bare θ-TaN(0001), ending in Ta, surface Ta atom (bonded to 3 N, and to Cl and Mo of the adsorbate; level with the adsorbate-free surface's top heavy atom) beside reacted MoCl5 (split into Cl2Mo (on Ta) and 3 × Cl (on Ta)), coverage 1.12 per nm² by PBEsol ΔSCF on r2SCAN+rVV10 geometries (remark: its lab check passed, but had no case like this; the surface is metastable, as it has a lower form; other products may be lower) => core-level Ta 4f7/2 binding-energy shift (relative to the substrate's own line) -0.79 eV
pristine anatase TiO2(101), Ta atom (bonded to 5 Cl, and to O of the surface) of intact adsorbed TaCl5, coverage = 0.86/nm2 by HSE06 ΔSCF on r2SCAN+rVV10 geometries (remark: not checked against measurements; less sure for a transition metal in a compound) => core-level Ta 4f7/2 binding-energy shift (relative to Ta bonded to 5 Cl in gaseous TaCl5) -1.48 eV